First-principles data

According to LDA, KRbIn2As2O (space group Cm) (remark: doubtful: it includes the strain energy of another functional's geometry) has a ΔE<sub>mix</sub> vs. C2/m Rb<sub>2</sub>In<sub>2</sub>As<sub>2</sub>O and C2/m K<sub>2</sub>In<sub>2</sub>As<sub>2</sub>O of 1.716 meV atom⁻¹.